Compound, Space group, Case, Method, Mean radial displacement of the defect's first coordination shell (positive outward) [Å], Maximum host-atom displacement [Å]
MgRh2Al, "P4/mmm, No. 123", "neutral Mg antisite on the Al site, supercell of 32 atoms", DFT (r2SCAN), 0.046, 0.046